DFT results

[HSE06 on r²SCAN+rVV10 geometries] van der Waals bilayer of monolayer GaSe-type InTe on polar monolayer α-In₂Se₃-type Ga₂Se₃, √3×√3 on 2×2 cells, rotated by 30°, the polar layer strained to fit, as the polar layer's dipole switches from away from GaSe-type InTe to toward it (remark: not checked against measurements): change in the valence band offset (GaSe-type InTe's edge minus the polar layer's) = -1.289 eV, change in the conduction band offset (GaSe-type InTe's edge minus the polar layer's) = -1.294 eV, change in the mean electrostatic potential at GaSe-type InTe's atoms relative to the polar layer's = 1.295 V